Compound; Space group; Case; Theory; Remark; Result
Mo5 Nb1 W2; No. 139; W_{Nb} (q = 0) center, cell size N_atoms = 32; DFT (r2SCAN); -; N(E) within ~0.4 eV of E_F 0.478 states/eV per atom
TiCo6P4; P-6m2; -; DFT (r2SCAN); -; N(E) within ~0.4 eV of E_F 0.758 states/eV per atom
NiAgCu2; I4/mmm; neutral Cu vacancy, 32-atom cell, from the pure elements; DFT (r2SCAN); -; defect formation energy 1.06 eV
Ru2CoAg; P3m1; (11-20) surface, 6.7 Å film; DFT (r2SCAN); doubtful; WF 4.36 eV
(112̄0) Sc3 Zr1 surface; No. 187; thickness t = 4.9 Å; PET-OMAD-S (machine-learned potential); -; E_surf 1.34 J/m^2
LuYO4; -; (010) film, about 7 Å thick (on the ordered crystal's own axes); rev-vdW-DF2; -; ionization potential (IP) 4.42 eV
Ni1 Rh5; -; film with its surfaces parallel to the (110) planes, thickness ≈ 8 Å, indexed as {100} in the underlying cubic cell, Co substituted for the outermost Ni; hybrid DFT (HSE06); -; computed energy band gap 0.00 eV
Ca1 La1 Mg2; No. 225; Vac_{Mg} (q = 0) center, vs. pure elements, 32 atoms/cell; PET-OMat-S (machine-learned potential); -; defect formation energy 1.10 eV
C1 N1 Nb1 Ti1; No. 12; -; vdW-DF3-opt1; -; N(E) within ~0.4 eV of E_F 0.390 states/eV per atom
Ag3BiSe4; I-42m; Na substituting for Ag (site 1 of 2), 1 in 12; DFT (r2SCAN); -; energy of substitution -1.57 eV
As1 Sb1 Te3; No. 62; nanosheet, 2 ML; r²SCAN+D3(BJ)-ATM; -; electron affinity (EA) 4.12 eV
H1 Te2 V1; No. 160; nanosheet, 2 ML; HSE06+D3; -; cleavage energy E_cl 0.36 J/m^2
(112̄0) Mg1 N2 V1 surface; No. 166; thickness t = 4.3 Å; SCAN+rVV10; -; max. atomic spin moment m_s 0.788 Bohr magnetons
(110) Co1 Ru1 Ta1 Zn1 surface; No. 216; thickness t = 4.2 Å; DFT (PBEsol); -; WF 4.79 eV
Rb2VF4; I4/mmm; -; r²SCAN+rVV10; -; max. atomic spin moment m_s 2.397 Bohr magnetons
Ag11 Sr3; No. 12; Y_{Sr} center (16-fold site), site fraction 1/6; optB86b-vdW; -; N(E) within ~0.4 eV of E_F 0.371 states/eV per atom